Calculated properties

| crystal | case | method | remark | result |
|---|---|---|---|---|
| the reaction Ni(CH2CHCH2)2* → Ni(CH2CHCH2)* + CH2CHCH2* on Ni/Si-terminated NiSi(111) precovered with 1.7 CH2CHCH2 per nm² | 1.16 nm² cell | harmonic transition-state theory on RPBE//rev-vdW-DF2 | the layer rearranges into a higher form than its reference, and a lower one may exist; may be too fast, as any rise to the separated fragments isn't counted | log10(k_f/s⁻¹) at 200 °C 11.9; log10(k_f/s⁻¹) at 300 °C 12.1; log10(k_f/s⁻¹) at 400 °C 12.3; log10 of the probability of reaction per impinging gas molecule at 300 °C, provided the layer does not block it -4.1 |
| splitting of surface-bound Ni(CH₂CHCH₂)₂ into surface-bound Ni(CH₂CHCH₂)(CH₂CHCH) and H on the Al/Ni-terminated (110) face of NiAl already carrying 2.1 CH₂CHCH₂ adsorbates per square nanometer | periodic surface cell of 0.94 square nanometres | harmonic transition-state theory on r2SCAN+rVV10//rev-vdW-DF2 | the same calculation in rev-vdW-DF2 missed its lab check on clean surfaces' barriers; may be too fast, as any rise to the separated fragments isn't counted | log10(k_f/s⁻¹) at 200 °C 6.9; log10(k_f/s⁻¹) at 300 °C 8.2; log10(k_f/s⁻¹) at 400 °C 9.1 |
| step in which adsorbed cyclo[C(CH₃)CH₂CH₂CH₂CH] gives up H to the Si-terminated ZrSi₂(021) surface (axes c < a < b), leaving cyclo[C(CH₃)CH₂CH₂CHCH]* | - | harmonic transition-state theory on rev-vdW-DF2 | this method missed its lab check on barriers | log10(k_f/s⁻¹) at 200 °C 4.4; log10(k_f/s⁻¹) at 300 °C 5.9; log10(k_f/s⁻¹) at 400 °C 7.0; base-10 logarithm of the per-site reverse rate constant in s⁻¹ at 300 °C and unit coverages 2.8; common logarithm of the reaction probability per molecule striking the surface from the gas at 300 °C -3.1 |
| Al(CH₃)–Cl bond-breaking step Al(CH₃)Cl* → Al(CH₃)* + Cl* on Al-terminated D023-ZrAl₃(110) | - | harmonic transition-state theory on RPBE//rev-vdW-DF2 | - | log10(k_f/s⁻¹) at 200 °C 11.7; log10(k_f/s⁻¹) at 300 °C 11.9; log10(k_f/s⁻¹) at 400 °C 12.0; base-10 logarithm of the per-site reverse rate constant in s⁻¹ at 300 °C and unit coverages 10.8 |
| reaction cyclo[C(CH2)CCHCHCH]* → cyclo[C(CH)CCHCHCH]* + H* on Si-terminated PtSi(011) (axes b < a < c) precovered with 15.8 Si per nm² | periodic surface cell of 1.58 square nanometres | harmonic transition-state theory on RPBE//rev-vdW-DF2 | the surface itself rearranges; the layer rearranges into a higher form than its reference, and a lower one may exist; the search may have missed a lower arrangement of the layer | log10(k_f/s⁻¹) at 200 °C -2.4; log10(k_f/s⁻¹) at 300 °C 0.3; log10(k_f/s⁻¹) at 400 °C 2.2 |
| elementary step SiCl₃OH* → SiCl₂OH* + Cl* on the Si termination of Mo₃Si(110) at 11.8 nm⁻² O precoverage | periodic surface cell of 1.35 square nanometres | harmonic transition-state theory on RPBE//rev-vdW-DF2 | the surface itself rearranges; it may split as it lands; the layer has a lower arrangement that the search missed; the reactant is unbound in this method, so this means little | log10(k_f/s⁻¹) at 200 °C -1.0; log10(k_f/s⁻¹) at 300 °C 1.5; log10(k_f/s⁻¹) at 400 °C 3.2 |
| HCHO* → HCO* + H* on acac-precovered Ru(0001) (2.5 acac/nm²) | 1.59 nm² cell, acac: acetylacetonate | harmonic transition-state theory on rev-vdW-DF2 | this method missed its lab check on clean surfaces' barriers | log10(k_f/s⁻¹) at 200 °C 10.4; log10(k_f/s⁻¹) at 300 °C 10.9; log10(k_f/s⁻¹) at 400 °C 11.3 |
| step MoOCl₄* + B* → MoOCl₃* + BCl* on Mo(321) with a preadsorbed B coverage of 16.2 nm⁻² | periodic surface cell of 1.11 square nanometres | harmonic transition-state theory on RPBE//rev-vdW-DF2 | it may split as it lands; the surface itself rearranges; the search may have missed a lower arrangement of the layer; may be too fast, as any rise to the separated fragments isn't counted | log₁₀(k_1/s⁻¹), forward step, per site with θ = 1 for each adsorbed reactant, T = 200 °C -1.1; log₁₀(k_1/s⁻¹), forward step, per site with θ = 1 for each adsorbed reactant, T = 300 °C 1.3; log₁₀(k_1/s⁻¹), forward step, per site with θ = 1 for each adsorbed reactant, T = 400 °C 3.0 |
| reaction Ti(CH3CH(CH3)O)4* → Ti(CH3CH(CH3)O)3(CH3C(CH3)O)* + H* on Si-terminated C54-TiSi2(111) precovered with 4.4 I per nm² | periodic surface cell of 1.82 square nanometres | harmonic transition-state theory on RPBE//rev-vdW-DF2 | may be too fast, as any rise to the separated fragments isn't counted; the reactant is unbound in this method, so this means little | log10(k_f/s⁻¹) at 200 °C -12.7; log10(k_f/s⁻¹) at 300 °C -8.5; log10(k_f/s⁻¹) at 400 °C -5.6 |
| MoO₂Cl₂* → MoO₂Cl* + Cl* over Si-terminated tetragonal MoSi₂(112) in the presence of 6.5 CH₃ per nm² | periodic surface cell of 1.24 square nanometres | harmonic transition-state theory on r2SCAN+rVV10//rev-vdW-DF2 | the same calculation in rev-vdW-DF2 missed its lab check on clean surfaces' barriers; the surface itself rearranges; the layer rearranges into a higher form than its reference, and a lower one may exist; it may split as it lands; the layer has a lower arrangement that the search missed; may include a further rebuilding of the surface; may be too fast, as any rise to the separated fragments isn't counted | log10(k_f/s⁻¹) at 200 °C 10.6; log10(k_f/s⁻¹) at 300 °C 11.0; log10(k_f/s⁻¹) at 400 °C 11.2 |
| CH₃CH₂I(ads) → CH₃CHI(ads) + H(ads) on the Pt(111) surface | - | harmonic transition-state theory on RPBE//rev-vdW-DF2 | - | log10(k_f/s⁻¹) at 200 °C 1.4; log10(k_f/s⁻¹) at 300 °C 3.4; log10(k_f/s⁻¹) at 400 °C 4.8; base-10 logarithm of the per-site reverse rate constant in s⁻¹ at 300 °C and unit coverages 3.3; common logarithm of the reaction probability per molecule striking the surface from the gas at 300 °C -11.9 |
| the reaction AlH2(Cp)* → AlH(Cp)* + H* on Al/Ru-terminated RuAl(110) | - | harmonic transition-state theory on RPBE//rev-vdW-DF2 | an adsorbate's ring lies on the surface, and has nearly left its metal | log10(k_f/s⁻¹) at 200 °C 11.7; log10(k_f/s⁻¹) at 300 °C 12.0; log10(k_f/s⁻¹) at 400 °C 12.2 |